{"compound": "NbNi6Te2", "space_group": "I4mm", "method": "DFT-r2SCAN", "density [g/cm³]": 8.72, "energy above competing phases [meV/atom]": 53, "cohesive energy [eV/atom]": 4.50, "states at Fermi level [per eV per atom]": 0.56}
{"compound": "Co₂TeO₆", "space_group": "P3̄1m, no. 162", "method": "r2SCAN+U", "density [g/cm³]": 6.78, "energy above competing phases [meV/atom]": 64}
{"compound": "Sc₇P₃", "space_group": "P6₃mc, no. 186", "method": "DFT-PBEsol", "density [g/cm³]": 3.56, "states at Fermi level [per eV per atom]": 1.02}
{"compound": "Al₂TeO₆", "space_group": "P312, no. 149", "method": "r2SCAN+rVV10", "density [g/cm³]": 5.38, "cohesive energy [eV/atom]": 5.34}
{"compound": "Ca₂PdSiC₆", "space_group": "P6̄m2, no. 187", "method": "DFT-r2SCAN", "density [g/cm³]": 3.50, "energy above competing phases [meV/atom]": -32, "cohesive energy [eV/atom]": 6.21, "states at Fermi level [per eV per atom]": 0.38}
{"compound": "WSe₄", "space_group": "Cm, no. 8", "method": "r2SCAN+D4", "density [g/cm³]": 6.84, "energy above competing phases [meV/atom]": 51}
{"compound": "LiMg₂In₂", "space_group": "R3̄m, no. 166", "method": "r2SCAN+rVV10", "density [g/cm³]": 4.37, "cohesive energy [eV/atom]": 2.25, "states at Fermi level [per eV per atom]": 0.347}
{"compound": "In2TiS2", "space_group": "P-3m1", "method": "r2SCAN+rVV10", "density [g/cm³]": 5.20, "energy above competing phases [meV/atom]": 29, "cohesive energy [eV/atom]": 4.22, "states at Fermi level [per eV per atom]": 0.51}
{"compound": "RbNaS", "space_group": "P4/nmm, no. 129", "method": "r2SCAN+rVV10", "density [g/cm³]": 2.86, "energy above competing phases [meV/atom]": -48, "cohesive energy [eV/atom]": 2.98}
{"compound": "Al3PS3", "space_group": "Cm", "method": "optB86b-vdW", "density [g/cm³]": 2.32, "energy above competing phases [meV/atom]": 44}
{"compound": "Y₂NI₂", "space_group": "P3̄m1, no. 164", "method": "r2SCAN+rVV10", "density [g/cm³]": 5.81, "energy above competing phases [meV/atom]": 83, "cohesive energy [eV/atom]": 4.91, "states at Fermi level [per eV per atom]": 0.35}
{"compound": "BeGa2O4", "space_group": "P21/m", "method": "DFT-r2SCAN", "density [g/cm³]": 4.49, "energy above competing phases [meV/atom]": 55, "cohesive energy [eV/atom]": 5.26}
{"compound": "BaHg2Tl2", "space_group": "P4/nmm", "method": "DFT-PBEsol", "density [g/cm³]": 10.55, "states at Fermi level [per eV per atom]": 0.48}
{"compound": "Sc₂TeS₂", "space_group": "Immm, no. 71", "method": "DFT-r2SCAN", "density [g/cm³]": 3.71, "energy above competing phases [meV/atom]": 20, "cohesive energy [eV/atom]": 5.17}
{"compound": "AlTaO4", "space_group": "C2/m", "method": "r2SCAN+rVV10", "density [g/cm³]": 6.44, "energy above competing phases [meV/atom]": 28, "cohesive energy [eV/atom]": 7.15, "expt.": "AlTaO4 (alumotantite, Pbcn): density 7.47 g/cm³"}
{"compound": "AcAgBi₂", "space_group": "P4/nmm, no. 129", "method": "r2SCAN+rVV10", "density [g/cm³]": 10.42, "cohesive energy [eV/atom]": 3.70, "states at Fermi level [per eV per atom]": 0.277}
{"compound": "Ca₂RuH₆", "space_group": "Fm3̄m, no. 225", "method": "r2SCAN+rVV10", "density [g/cm³]": 3.40, "energy above competing phases [meV/atom]": -257, "cohesive energy [eV/atom]": 3.52, "expt.": "density 3.32 g/cm³ (fluorite-type metal lattice)"}
{"compound": "ThBiPo", "space_group": "P4/nmm, no. 129", "method": "r2SCAN+rVV10", "density [g/cm³]": 11.06, "energy above competing phases [meV/atom]": -17, "cohesive energy [eV/atom]": 4.68, "states at Fermi level [per eV per atom]": 0.42}
{"compound": "K₂PtTe₂", "space_group": "Immm, no. 71", "method": "r2SCAN+rVV10", "density [g/cm³]": 5.52, "energy above competing phases [meV/atom]": -48, "cohesive energy [eV/atom]": 3.53}
{"compound": "RhGaGe", "space_group": "F4̄3m, no. 216", "method": "DFT-PBEsol", "density [g/cm³]": 8.12, "states at Fermi level [per eV per atom]": 0.55}
{"compound": "YAgS₂", "space_group": "Pnma, no. 62", "method": "DFT-r2SCAN", "density [g/cm³]": 4.75, "energy above competing phases [meV/atom]": -14, "cohesive energy [eV/atom]": 4.79}
{"compound": "Li2GeBr4", "space_group": "Pnma", "method": "r2SCAN+rVV10", "density [g/cm³]": 3.74, "cohesive energy [eV/atom]": 3.09}
{"compound": "FeIr₄Zn₃", "space_group": "Im3̄m, no. 229", "method": "DFT-r2SCAN", "density [g/cm³]": 15.74, "energy above competing phases [meV/atom]": 35, "cohesive energy [eV/atom]": 4.90, "states at Fermi level [per eV per atom]": 0.41}
{"compound": "Ag₂Te₃Se", "space_group": "P3̄m1, no. 164", "method": "DFT-PBEsol", "density [g/cm³]": 7.67, "states at Fermi level [per eV per atom]": 0.45}
{"compound": "HgMoO₄", "space_group": "I4₁/a, no. 88", "method": "DFT-r2SCAN", "density [g/cm³]": 7.68, "energy above competing phases [meV/atom]": 33, "cohesive energy [eV/atom]": 4.45}
{"compound": "Ba2YCu3O7", "space_group": "Pmmm", "method": "DFT-PBEsol", "density [g/cm³]": 6.58, "states at Fermi level [per eV per atom]": 0.28, "expt.": "density 6.39 g/cm³"}
{"compound": "LiCrSe₂", "space_group": "P3̄m1, no. 164", "method": "DFT-r2SCAN", "density [g/cm³]": 4.88, "energy above competing phases [meV/atom]": -61, "cohesive energy [eV/atom]": 3.65}
{"compound": "ZrTiInC", "space_group": "P6̄m2, no. 187", "method": "DFT-PBEsol", "density [g/cm³]": 6.77, "states at Fermi level [per eV per atom]": 0.28}
{"compound": "MgWB₄", "space_group": "Immm, no. 71", "method": "DFT-r2SCAN", "density [g/cm³]": 7.93, "energy above competing phases [meV/atom]": 14, "cohesive energy [eV/atom]": 6.03, "states at Fermi level [per eV per atom]": 0.19}
{"compound": "HgGaF₄", "space_group": "P1̄, no. 2", "method": "DFT-r2SCAN", "density [g/cm³]": 6.15, "energy above competing phases [meV/atom]": 16, "cohesive energy [eV/atom]": 3.51}
{"compound": "GeCl", "space_group": "P6₃/mmc, no. 194", "method": "vdW-DF3-opt2", "density [g/cm³]": 2.89, "energy above competing phases [meV/atom]": 106, "states at Fermi level [per eV per atom]": 0.01}
{"compound": "DySCl", "space_group": "Pmmn, no. 59", "method": "r2SCAN+D4", "density [g/cm³]": 4.77, "energy above competing phases [meV/atom]": 15}